Computed values

formula & space group & functional & result \\
\hline
Pd7Ge & Fm-3m & r2SCAN, intrinsic part, bands filled at 300 K & spin Hall conductivity σ$_{SH}$ from the r2SCAN meta-GGA 436 ħ/e S/cm; r2SCAN spin Hall conductivity with spin polarization parallel to the spin current 0 ħ/e S/cm \\
Co$_{3}$PtH$_{2}$ & R$\bar{3}$m & DFT (r2SCAN) & G 118 GPa; elastic modulus 300 GPa \\